Computed values

| crystal | space group | system | functional | result |
|---|---|---|---|---|
| tetragonal Ag6 In1 Sb1 | #123 | Au atom occupying an Ag lattice site (next to 8 Ag, 2 In and 2 Sb), sublattice concentration 1/24 | SOGGA11 | density of states within about 0.4 eV of the Fermi level 0.271 states/eV per atom |
| monoclinic Cd2 Mg1 Te3 | #9 | Pb atom occupying a Cd lattice site (site 2 of 2), sublattice concentration 1/12 | PBEsol | calculated widest gap near the Fermi level 0.839 eV; calculated gap between filled and empty levels 0.839 eV |
| tetragonal Pd1 Rh5 Se8 | #119 | neutral Se antisite on the Rh site (4-fold site), 28-atom simulation cell | r2SCAN | density of states within about 0.4 eV of the Fermi level 0.520 states/eV per atom |
| Ca2GeO4 | Fddd | - | BEEF-vdW | hole mass (harmonic mean over directions) 1.724 m_e |